orthorhombic ZrSI (Pmmn), scheme: MBD-FI, parts: layers by HSE06+TS (on r2SCAN+rVV10's structures) → exfoliation energy in HSE06+TS 22.2 meV/Å²
CaC (C2/m), scheme: MBD-FI, parts: layers by HSE06+TS → exfoliation energy in HSE06+TS 109.6 meV/Å²
orthorhombic AsPO4 (Pnma), scheme: MBD-FI, parts: layers by HSE06+TS (on r2SCAN+rVV10's structures) → exfoliation energy in HSE06+TS 50.4 meV/Å²
trigonal Cd(OH)2 (P-3m1), scheme: MBD-FI, parts: layers by HSE06+TS (on r2SCAN+rVV10's structures) → exfoliation energy in HSE06+TS 36.7 meV/Å²
monoclinic titanium sulfide TiS3 (P2_1/m), scheme: MBD-FI, parts: layers by HSE06+TS → exfoliation energy in HSE06+TS 28.4 meV/Å²
GaTeBr (Pnnm), scheme: MBD-FI, parts: layers by HSE06+TS (on r2SCAN+rVV10's structures) → exfoliation energy in HSE06+TS 11.9 meV/Å²
NiS2O6F2 (P-3), scheme: MBD-FI, parts: layers by HSE06+TS (on r2SCAN+U+rVV10's structures) → exfoliation energy in HSE06+TS 10.02 meV/Å²
Ta5Se2 (I4/mmm), scheme: MBD-FI, parts: layers by HSE06+TS (on r2SCAN+rVV10's structures) → exfoliation energy in HSE06+TS 73.3 meV/Å²